gaseous Si(OMe)3(StBu), name: (tert-butanethiolato)trimethoxysilane by binary-encounter-Bethe (BEB) theory on Hartree-Fock orbitals with an ωB97M-V threshold (remark: this method missed its lab check) -> peak total electron-impact ionisation cross-section 28.7 Å²
rhodium aluminide (space group No. 221), Sn_Rh, Δμi ≤ 0 and vacancy E_f ≥ 0 as the only bounds on the rich limits, no limits from other compounds by PBEsol on r2SCAN geometries (remark: not checked against measurements; may not be converged with the cell's size) -> Sn impurity formation energy in the Rh-rich limit, referenced to bulk Sn 4.79 eV, Sn impurity formation energy in the Al-rich limit, referenced to bulk Sn 2.85 eV
Au2 Ca1 (space group No. 74) by hybrid DFT (HSE06) (remark: not checked against measurements) -> ballistic conductance per unit area across the (111) plane 0.527 ×10¹⁵ S/m², ballistic conductance per area, mean over all planes 0.495 ×10¹⁵ S/m²
aqueous-phase hydrolysis of the In-N linkage by water in the In(OH)F(H2O)-NHIn(OH)2(H2O) cluster representing InN, hydrolysis in pure water, 3 additional explicit water molecules by ωB97M-V/SMD//B3LYP-D4 (remark: this method missed its lab check; includes the metal's uptake of water; the metal may hold too few waters; forms with a further bridge, which can be much lower, were left out) -> electronic energy of the transition state relative to the separated reactants (In-N breaks and H transfer) -44.8 kJ/mol